Calculated properties

compound; space group; case; method; remark; highest-frequency Γ mode without LO–TO splitting [1/cm]
FeCu4S4; I-42m; at 3 GPa; PET-OMat-S (machine-learned potential); without LO-TO splitting; 354
CaB2C2; No. 58; -; DFT-PBEsol; without LO-TO splitting; 1100